Calculations on an O vacancy near the interface of SiO2 on relaxed Si0.25Ge0.75(001) (1.5 Å into the amorphous SiO2 from interface 1, at a site bonded to 2 Si) with r2SCAN (remark: one site in one model; shallow levels aren't counted) yield a stable charge state q for EF anywhere in the Si₀.₂₅Ge₀.₇₅ band gap of 0.00 e.